Bi₃In₂Au₆Sb (Pm)
functional: PBEsol
energy of formation: -0.12 eV per atom

Al₂Cu₄Ni (010) surface (Cm), film thickness 7.1 Å
functional: LDA
remark: doubtful: it includes the strain energy of another functional's geometry
surface energy: 1.98 J/m²

Ti₅Ge₃ (Fmmm), neutral germanium-on-titanium antisite defect (Ge_{Ti}) (14-fold site), 32-atom cell, Ti-rich growth conditions
functional: r²SCAN+D3(BJ)-ATM
defect formation energy: 4.19 eV

MoNbCN (P-6m2)
functional: r2SCAN
lattice constant a: 2.938 Å
lattice constant c: 11.48 Å

InVTiC (P-3m1), neutral vanadium vacancy (Vac_{V}), 32-atom simulation cell, with respect to the elemental phases
functional: r²SCAN+D3(BJ)
defect formation energy: 3.10 eV

Ga₅P₃Sb₂ (Imm2)
functional: r2SCAN
lattice constant a: 4.043 Å
lattice constant b: 20.30 Å
lattice constant c: 5.691 Å

IrCs₂Cl₄Br₂ (100) surface (I4/mmm), film thickness 3.7 Å
functional: r2SCAN
surface energy: 0.15 J/m²

K2B2S7 (P-1), Ba substituting for K, 1 in 8
functional: r²SCAN+D4
net spin moment of the cell: 1 μB
largest spin moment on one atom: 0.244 μB

RuMo₃N₄ (P-6m2), substitutional manganese impurity at the molybdenum site (Mn_{Mo}) (site 4 of 4), doped with 16.7% manganese
functional: LDA
density of states within about 0.4 eV of the Fermi level: 0.601 states/eV per atom
spin polarisation near the Fermi level: 9.58 %
net spin moment of the cell: 2.084 μB
largest spin moment on one atom: 1.995 μB

HfNb3C2N2 (Cm), (010) surface, 4.6 Å film
functional: HISS
work function: 3.98 eV

ZrTa3Ir4Si4 (Pm), neutral Ta vacancy (next to 6 Ir, 5 Si, 2 Ta and 2 Zr), 24-atom cell, from the pure elements
functional: LDA
remark: doubtful: it includes the strain energy of another functional's geometry
defect formation energy: 3.17 eV

Ga₁₂Te₃Se₃S₄ (P2/m)
functional: PBEsol
density of states within about 0.4 eV of the Fermi level: 0.331 states/eV per atom
energy of mixing from Ga6Se3S2 and Ga6Te3S2 in the R-3m structure: 8.426 meV/atom

CaLa2Ir, (11-20) film, about 8 Å thick (on the ordered crystal's own axes), with Ba for the outermost Ca
functional: PBEsol
density of states within about 0.2 eV of the Fermi level: 1.356 states/eV per atom

kyanite (Al₂SiO₅), substitutional indium impurity at the silicon site (In_{Si}) (site 1 of 2), on 1 of 4 sublattice sites
functional: r2SCAN
net spin moment of the cell: 1 μB
largest spin moment on one atom: 0.409 μB

CuLaMgP₂ (P3m1), substitutional antimony impurity at the magnesium site (Sb_{Mg}), on 1 of 6 sublattice sites
functional: r2SCAN
lattice constant a: 4.122 Å
lattice constant c: 7.198 Å
mean distance from the doped site to its 4 nearest neighbours: 2.726 Å
change in volume per atom: 2.943 %

LaAuO3 (P21/m)
functional: HSE06
lattice constant a: 3.979 Å
lattice constant b: 6.587 Å
lattice constant c: 6.181 Å

Cu₃Ag₅ (100) surface (I4mm), film thickness 7.9 Å
functional: HSE06
remark: doubtful: it includes the strain energy of another functional's geometry
surface energy: 0.96 J/m²

AlAg₈ (I4/mmm)
functional: r2SCAN
density of states within about 0.4 eV of the Fermi level: 0.266 states/eV per atom

Ga₃In₃P₂Sb₄ (Cm), substitutional silicon impurity at the indium site (Si_{In}) (site 3 of 3), on 1 of 9 sublattice sites
functional: r2SCAN
substitution energy: 0.64 eV

ZnMg₅Ni₄Sr₂ (Cmmm)
functional: PET-OMat-S (machine-learned potential)
energy of formation: -0.10 eV per atom

NbIrCuAl (F-43m)
functional: PET-OMat-S+D3(BJ) (machine-learned potential)
volume: 14.4 Å³ per atom

Pb₂AlZr₅ (101) surface (I4/mcm), film thickness 4.9 Å
functional: HSE06
density of states within about 0.2 eV of the Fermi level: 0.719 states/eV per atom

TaLaBa₂O₆ (C2/m)
functional: HSE06
mean distance from Ba to its 5 nearest neighbours: 2.776 Å

Cd₄CaSr₃P₆ (Cm)
functional: HSE06
computed band gap: 1.07 eV

Al₃InAs₄ (I2₁2₁2₁), neutral interstitial lithium atom (Liᵢ), 32-atom simulation cell, with respect to the elemental phases
functional: r²SCAN+D3(BJ)-ATM
defect formation energy: 0.46 eV

Bi₂CaSrO₆ (R3)
functional: PBEsol
remark: doubtful: the cell and its end members may not have kept one structure
energy of mixing from SrBiO3 and CaBiO3 in the R-3 structure: 3.891 meV/atom

Cu₄LaP₃ (P4/mmm), neutral phosphorus-on-copper antisite defect (P_{Cu}), 32-atom host supercell
functional: PBEsol
density of states within about 0.4 eV of the Fermi level: 0.298 states/eV per atom

Cu₃Ni₂Pt (P-6m2)
functional: PBEsol
lowest optical phonon at the zone centre (negative if imaginary): 46.57 cm⁻¹

NiRh₂YB (P2/m), substitutional oxygen impurity at the boron site (O_{B}), on 1 of 6 sublattice sites
functional: HSE12
density of states within about 0.4 eV of the Fermi level: 0.175 states/eV per atom

USi₃ (Pm-3m), substitutional lutetium impurity at the uranium site (Lu_{U}), on 1 of 8 sublattice sites
functional: TM
density of states within about 0.4 eV of the Fermi level: 0.738 states/eV per atom

PtPd3Cu3 (R-3), (0001) surface, 8.7 Å film
functional: HSE06
remark: doubtful: it includes the strain energy of another functional's geometry
surface energy: 1.42 J/m²

Ir₃Ti (P6₃/mmc), substitutional vanadium impurity at the titanium site, on 1 of 6 sublattice sites
functional: r²SCAN+SOC
density of states within about 0.4 eV of the Fermi level: 0.782 states/eV per atom